crystal & space group & theory & computed bandgap energy [eV] \\
\hline
(N$_2$H$_6$)(C$_2$O$_2$N$_8$) & P$\bar{1}$, #2 & HSE06 hybrid DFT & 4.40 \\